| Compound | Symmetry | Method | Result |
|---|---|---|---|
| Sr2Sc2Bi2P | I4/mmm | r2SCAN+rVV10 | strontium 4d density of states at the Fermi energy per eV per strontium atom 0.56; scandium 3d density of states at the Fermi energy per eV per scandium atom 1.57; bismuth 6s density of states at the Fermi energy per eV per bismuth atom 0.013; bismuth 6p density of states at the Fermi energy per eV per bismuth atom 0.064; phosphorus 3p density of states at the Fermi energy per eV per phosphorus atom 0.077 |
| Rb4IrSbCl12 | P4/mmm | r2SCAN+rVV10 | iridium 5d density of states at the Fermi energy per eV per iridium atom 1.49; antimony 5s density of states at the Fermi energy per eV per antimony atom 0.55; antimony 5p density of states at the Fermi energy per eV per antimony atom 0.002; chlorine 3p density of states at the Fermi energy per eV per chlorine atom 0.16 |